MoSi2C3 [P3m1] / vdW-DF / ΔEf: 0.05 eV per atom